DFT results

crystal & system & theory & result \\
\hline
second reaction intermediate of Y-O bond breaking in the wet etching of Y$_2$O$_3$ by aqueous HF$_2$⁻ (cluster model Y(OH)F(H$_2$O)-OY(OH)$_2$(H$_2$O)) & 3 further explicit waters, etchant at 1 mol/L, a path on which the metal first binds the new group; at this point: with the bond whole and a new group other than water on the metal & ωB97M-V/SMD//B3LYP-D4 & Y-O Wiberg bond order (bond to the leaving group) 0.40; intrinsic atomic orbital charge on the central Y 1.45 e; intrinsic atomic orbital charge on the leaving O -0.86 e \\
first transition state in the aqueous cleavage of the Y-O bond of Y(OH)F(H2O)-OY(OH)2(H2O) (a cluster model of Y2O3) by H2O2 (keeping its O-O bond) & 3 further explicit waters, etchant at 1 mol/L, a path on which the metal first binds the new group; at this point: Y-O forms and H transfer & ωB97M-V/SMD//B3LYP-D4 & Y-O Wiberg bond order (bond to the leaving group) 0.47; intrinsic atomic orbital charge on the central Y 1.54 e; intrinsic atomic orbital charge on the leaving O -0.83 e; Y-O Wiberg bond order (forming bond) 0.09 \\
Y$_2$O$_3$ model cluster Y(OH)$_2$(H$_2$O)-OY(OH)$_2$(H$_2$O) at the second transition state of its yttrium–oxygen bond scission by HF in aqueous medium & 3 further explicit waters, etchant at 1 mol/L, a path on which the metal first binds the new group; at this point: Y-O breaks & ωB97M-V/SMD//B3LYP-D4 & Y-O Wiberg bond order (bond to the leaving group) 0.09; intrinsic atomic orbital charge on the central Y 1.53 e; intrinsic atomic orbital charge on the leaving O -0.87 e \\
the first transition state in the aqueous cleavage of the Y-O bond of YF2(H2O)-OY(OH)2(H2O) (a cluster model of Y2O3) by HF & 3 further explicit waters, etchant at 1 mol/L, a path on which the metal first binds the new group; at this point: Y-F forms & ωB97M-V/SMD//B3LYP-D4 & Y-O Wiberg bond order (bond to the leaving group) 0.45; intrinsic atomic orbital charge on the central Y 1.54 e; intrinsic atomic orbital charge on the leaving O -0.84 e; Y-F Wiberg bond order (forming bond) 0.10 \\
second transition state in the aqueous cleavage of the Y-O bond of Y(OH)2(H2O)-OSi(OH)3 (a cluster model of a silicate of Y) by HF with H3O⁺ & 3 further explicit waters, etchant at 1 mol/L, its parts already together, a path on which the metal first binds the new group; at this point: 2 H transfers & ωB97M-V/SMD//B3LYP-D4 & Y-O Wiberg bond order (bond to the leaving group) 0.35; intrinsic atomic orbital charge on the central Y 1.49 e; intrinsic atomic orbital charge on the leaving O -0.92 e \\